* TiSn3O8 (Immm), Cl on O's site, site 8m at 0.24 0 0.19: r2SCAN with HSE06 band edges (remark: further charges may be stable) number of unpaired spins in charge state +1 0.00, number of unpaired spins in charge state 0 1
* YScO3 (#73), magnesium atom occupying an yttrium lattice site, crystallographic site 8e, x/a = 0, y/b = 0.25, z/c = 0.04: r2SCAN with HSE06 band edges (remark: further charges may be stable) number of unpaired spins in charge state +1 0.00, number of unpaired spins in charge state 0 1, number of unpaired spins in charge state -1 0.00